When I41/amd Sn(100) on Cmcm ScGe2(010) is calculated with r2SCAN+rVV10, the work per unit area to separate the interface into two free surfaces is 1.57 J/m2, the minimum distance across the interface d_min is 2.71 Å and the contact potential difference is -1.05 eV.
We ran r2SCAN+rVV10 on Pbca HfO2(010) on P21 HfZrO4(001) [ferroelectric hafnia (100)] and found that its work per unit area to separate the interface into two free surfaces is 3.72 J/m2, its minimum distance across the interface d_min is 2.04 Å and its interface dipole is -0.331 eV.
We ran r2SCAN+rVV10 on Fm-3m Al(100) on Im-3m Cr(100), fit 2 and found that its work per unit area to separate the interface into two free surfaces is 2.65 J/m2, its minimum distance across the interface d_min is 2.55 Å and its contact potential difference is 0.504 eV.
When LaPd3(100) on Gd2BiO2(001) is calculated with r2SCAN+rVV10, the work per unit area to separate the interface into two free surfaces is 2.96 J/m2, the minimum distance across the interface d_min is 2.68 Å and the contact potential difference is 0.854 eV.
When RbLaO2(10-14) on TiO2(110) (P42/mnm) is calculated with r2SCAN+rVV10, the work per unit area to separate the interface into two free surfaces is 1.25 J/m2, the minimum distance across the interface d_min is 1.74 Å and the interface dipole is -2.98 eV.
When Pm-3m TmAu(110) on Im-3m W(110), fit 3 is calculated with r2SCAN+rVV10, the work per unit area to separate the interface into two free surfaces is 3.41 J/m2, the minimum distance across the interface d_min is 2.66 Å and the contact potential difference is -1.47 eV.
We ran r2SCAN+rVV10 on t-HfO2(001) on NaLuS2(10-14) and found that its work per unit area to separate the interface into two free surfaces is 0.673 J/m2, its minimum distance across the interface d_min is 2.23 Å and its interface dipole is 0.406 eV.
We ran r2SCAN+rVV10 on SrBi2Ta2O9(100) on MgIn2S4(100) and found that its work per unit area to separate the interface into two free surfaces is 1.19 J/m2, its minimum distance across the interface d_min is 1.93 Å and its interface dipole is -0.445 eV.
We ran r2SCAN+rVV10 on SrMg2As2(0001) on AlInP2(100) [zincblende (110)] and found that its work per unit area to separate the interface into two free surfaces is 0.909 J/m2, its minimum distance across the interface d_min is 2.46 Å and its interface dipole is -1.14 eV.
When PtSi(100) on HfGeO4(112) is calculated with r2SCAN+rVV10 (remark: this method failed a lab check: work of separation), the work per unit area to separate the interface into two free surfaces is 2.07 J/m2.
When Nb(110) on NaInSe2(10-14) is calculated with r2SCAN+rVV10 (remark: this method failed a lab check: work of separation), the work per unit area to separate the interface into two free surfaces is 2.09 J/m2.
When Fm-3m Na2S(111) on Fd-3m Ge(111) is calculated with r2SCAN+rVV10, the work per unit area to separate the interface into two free surfaces is 0.454 J/m2, the minimum distance across the interface d_min is 2.42 Å and the interface dipole is -2.91 eV.